Simulation summary

According to DFT-PBEsol, sulfur incorporated on the chlorine sublattice (SCl) in Cd₂PCl (space group R3m) ((0001) biaxial strain ε_∥ = +2.4% (ordered-cell indexing), 1 of 7 sublattice sites) has a lattice constant a of 4.392 Å and a mean distance from the doped site to its 4 nearest neighbours of 2.564 Å.

According to DFT-PBE, Cu₃Li₂NaCl₆ (space group P31m) has a bulk modulus of 32 GPa.

At the DFT-PBE level, a sheet of MoTe2 shows an electron affinity of 3.81 eV.

According to DFT-r2SCAN, Se substituting for S (next to 1 Cu) in SrCuOS (space group Pm) (1 in 8) (remark: doubtful: it includes the strain energy of another functional's geometry) has a substitution energy of 0.39 eV.

At the DFT-r2SCAN level, the (112̄0) InGaAsBi surface (space group R3m) (slab thickness = 11.0 Å) shows a mean distance to the nearest neighbour of 2.565 Å, a distance between the film's outermost nuclei of 9.541 Å and a shortest distance between two atoms of 2.412 Å.

According to PET-MAD-S 1.6 (machine-learned potential), ordered ZnS₀.₅Te₀.₅ (space group P3m1) has a volume of 24.0 Å³/atom.

At the DFT (LDA) level, the (100) FeB-type titanium monosilicide surface (slab thickness = 16.3 Å) shows a density of states within about 0.2 eV of the Fermi level of 0.533 states/eV per atom.

At the DFT-PBE level, mercury incorporated on the indium sublattice (HgIn) in SnIn₂Ag₉ (space group P3̄m1) (with 25% mercury) shows a density of states within about 0.4 eV of the Fermi level of 0.292 states/eV per atom.